gaseous BMe3(OMe2)⁺, doublet, cation of: (dimethyl ether)trimethylboron
functional: ωB97X-D3(BJ)
zero-point vibrational energy (ZPVE): 5.354 eV

unsupported 5-cation-layer Hf<sub>0.5</sub>Zr<sub>0.5</sub>O<sub>2</sub> (111) slab cleaved from the centrosymmetric orthorhombic Pbcn phase, indexing cell: 4.9 × 5.7 × 5.2 Å, cation order: alternating Hf/Zr planes, H<sub>2</sub>O coverage: 2 per 48 Å² cell on each face
functional: r2SCAN+rVV10
remark: this method missed its lab check; the bare film is only metastable; it may have no barrier to the lower form; only metastable
adsorption energy per H<sub>2</sub>O relative to the bare film (negative if favorable): -1.903 eV

fluorinated monoclinic HfO<sub>2</sub>(-111) with a surface F density of 18.3 × 10¹⁴ cm⁻², surface F atom (bonded to 2 Hf; 2.6 Å below the adsorbate-free surface's top heavy atom; one of 3 alike) beside intact adsorbed Sn(NMe2)4, coverage 0.76 × 10¹⁴ cm⁻²
functional: PBEsol ΔSCF on r2SCAN+rVV10 geometries
remark: its lab check passed, but had no case like this; the surface is metastable, as it has a lower form; a bond of the surface opens
F 1s binding energy (referenced to the vacuum level of the adsorbate-free surface, calibrated to one measured line): 692.28 eV

interstitial O near the interface of amorphous Al2O3 on amorphous SiO2, 3.4 Å into the amorphous Al2O3 from interface 1, bonded to 1 O + 1 Si at charge +1, bonded to 2 Si at charge -2
functional: HSE06
remark: one site in one model; its depth differs with its charge; this method missed its lab check
isotropic O-17 hyperfine coupling constant of the atom with the largest spin density, charge state -1: -39.3 MHz

the third transition state in the aqueous cleavage of the Zr-O bond of Zr(OH)3-OZr(OH)3 (a cluster model of ZrO2) by HF2⁻, 4 further explicit waters, etchant at 1 mol/L, a path on which the metal first binds the new group; at this point: Zr-O forms and Zr-O breaks
functional: ωB97M-V/SMD//B3LYP-D4
Zr(central)–O(leaving) Wiberg index: 0.08
intrinsic atomic orbital (IAO) charge on the Zr center: 1.78 e
intrinsic atomic orbital (IAO) charge of the departing oxygen: -0.85 e
Wiberg bond index of the forming Zr–O bond: 0.27

SiH3SiH2SiH2 adsorbed on Si-terminated NiSi2(111) precovered with 15.6 Si per nm², 1.15 nm² cell
functional: rev-vdW-DF2
remark: the surface itself rearranges; the layer rearranges into a lower form than its reference
q<sub>Bader</sub>(ads): 0.10 e
work function change upon adsorption, ΔΦ: -0.41 eV
maximum harmonic vibrational wavenumber of the adsorbate: 2156 cm^-1

Zr(OH)<sub>3</sub>–OZr(OH)<sub>3</sub> + H2O (aqueous Zr–O cleavage, ZrO<sub>2</sub> cluster model), no added explicit water, 1 mol L⁻¹ etchant, hydrolytic cleavage path
functional: ωB97M-V/SMD//B3LYP-D4
remark: this method missed its lab check; includes the metal's uptake of water; the metal may hold too few waters; forms with a further bridge, which can be much lower, were left out
G<sub>rel</sub> of the reactant complex (RC) at 25 °C, with the infinitely separated reactants set to zero: -16.3 kJ/mol
Gibbs free energy of activation for Zr–O bond cleavage at 25 °C relative to the separated reactants: 38.1 kJ/mol
free energy of the product complex with respect to the isolated reactants at 25 °C: 32.6 kJ/mol

wurtzite ZnO co-doped with Na (25% of cation sites) and Al (25% of cation sites), zero stress, one Zn<sub>24</sub>Na<sub>12</sub>Al<sub>12</sub>O<sub>48</sub> special quasirandom structure (SQS)
functional: r2SCAN+rVV10
Bader charge of Zn (average): 1.28 e
Bader charge of Na (average): 0.85 e
Bader charge of Al (average): 2.56 e
Bader charge of O (average): -1.49 e

antiparallel bilayer of GaSe-type AlSe on PtSe2 in AbC CbbC stacking, stacking listed bottom to top, anions in uppercase, layers strained to a common in-plane lattice constant
functional: HSE06-D3(BJ) on r2SCAN+rVV10 geometries
remark: not checked against measurements
electrostatic potential jump from the vacuum below to the vacuum above: 61.7 mV

FE Hf<sub>0.5</sub>Zr<sub>0.5</sub>O<sub>2</sub>(001) (Pca2_1) between Si-terminated CoSi<sub>2</sub>(001) plates with no voltage across them, 8 cation planes thick, ordered alloy, fluorite-type CoSi2 strained to fit the film, abrupt single-domain model, polarization counted from cubic fluorite, with 1/2 N added for each outermost cation at its top interface, at the top electrode
functional: LDA on r2SCAN+rVV10 geometries
remark: the same calculation in r2SCAN+rVV10 missed its lab check; the electrode is strained by up to 5.1%; includes any change in the interface's bonding
Δφ<sub>Bn</sub> on switching P from pointing toward the electrode to pointing away from it: 0.21 eV

gas-phase dissociation MnEt(CO)5⁺ → Mn(CO)5 + C2H5⁺
functional: ωB97M-V//ωB97X-D3(BJ)
remark: not checked against measurements; the double hybrid and the other functionals disagree
ΔE<sub>diss</sub>(0 K): 2.00 eV

amorphous Ga-Zn mixed oxide with a molar Ga-to-Zn ratio of 1:2, O atom (bonded to 4 Zn; 3.60 Å from the defect) at interstitial H (charge +1; as a hydroxyl; nearest metals Zn at 2.3 Å, Zn at 2.4 Å, Ga at 2.5 Å, Zn at 2.5 Å and Zn at 2.5 Å)
functional: HSE06 on r2SCAN geometries
remark: such values missed their lab check; a learned potential made the glass
¹⁷O C_Q: 1.37 MHz

aluminum nitride, complex of Zn incorporated on the Al sublattice and H in an interstitial position, charge -1, spin 1/2, about Cs symmetry, nucleus: N with 3 Al at 1.84 to 1.88 Å, 1 Zn at 2.04 Å and 1 H at 2.07 Å, 2.07 Å from the atom with the most spin, mean of 2 alike
functional: PBEsol on HSE06 geometries
remark: this charge is never the stable one
isotropic part of the nitrogen-14 hyperfine tensor: 15.4 MHz
dipolar hyperfine coupling T of ¹⁴N (A∥ = A<sub>iso</sub> + 2T): 4.23 MHz
site spin magnetisation (Voronoi-cell integration): 0.081 electrons

amorphous In-Zn mixed oxide with a molar In-to-Zn ratio of 1:2, O atom (bonded to 1 In and 3 Zn; 3.27 Å from the defect) at an O vacancy (charge 0; the missing O was bonded to 1 In and 2 Zn; nearest metals Zn at 1.6 Å, Zn at 1.6 Å, In at 1.9 Å, Zn at 3.3 Å and Zn at 3.4 Å)
functional: LAK on r2SCAN geometries
remark: such values missed their lab check; a learned potential made the glass
¹⁷O C_Q: -2.05 MHz

N on O's site with added H near the interface of amorphous HfO2 on amorphous In3GaZn2O8, 2.6 Å into the amorphous In3GaZn2O8 from interface 1
functional: HSE06
remark: one site in one model; the passivant doesn't stay bonded at the defect; a nearby site is lower; a lower state of another sort isn't counted; includes a wider rearrangement of the stack; this method missed its lab check
E(+6/+5) − E<sub>V</sub>, with E<sub>V</sub> of amorphous In<sub>3</sub>GaZn<sub>2</sub>O<sub>8</sub>: 1.07 eV

amorphous phase of In-Ga-Zn-O with 1:4:1 cation stoichiometry, O atom (neighbours Ga at 1.82 Å (which has 4 O), Ga at 1.85 Å (4 O), Zn at 2.22 Å (5 O)), sample 5, generated by quenching, no defect introduced, smeared by 1 eV, energy axis anchored to the peak position measured for ZnO
functional: r2SCAN with half a core hole
remark: such values missed their lab check; a learned potential made the glass
O K-edge onset energy (σ = 0.25 Mb): 532.60 eV
centre of gravity of the oxygen K-edge X-ray absorption spectrum over 528–548 eV: 538.62 eV
energy of the 1st of 2 peaks in the oxygen K-edge X-ray absorption spectrum: 535.9 eV
energy of the 2nd of 2 peaks in the O K-edge XANES: 539.5 eV